Computed values

a mean-field microkinetic model on r2SCAN+rVV10//rev-vdW-DF2 (worse than guessing on published processes) predicts that Ir thermal ALD (CpIr(C2H4)2/purge/N2O/purge) on Ir(111) (doses: 10 Pa for 2 s then 100 Pa for 10 s, with 5 s purges) (remark: this model missed its lab check; the model has no sink for the precursor's carbon, so any that stays limits growth; self-limited growth) has a net Ir GPC at 400 °C of 2.3 atoms/nm².
a mean-field microkinetic model on r2SCAN+rVV10//rev-vdW-DF2 (worse than guessing on published processes) gives a thermal ALD recipe for IrSi (pulse order: IrF6, SiCl4, H2) on IrSi(011) with Si surface termination (b < a < c cell) (doses: 10 Pa for 2 s then 100 Pa for 10 s then 100 Pa for 10 s, with 5 s purges) (remark: this model missed its lab check; saturation is unsure, as dense layers rebuild the surface; self-limited growth, off the film's composition) a net Ir GPC at 300 °C of 1.3 atoms/nm², a net Si GPC at 300 °C of 0.00 atoms/nm², a net Ir GPC at 400 °C of 1.3 atoms/nm² and a net Si GPC at 400 °C of 0.00 atoms/nm².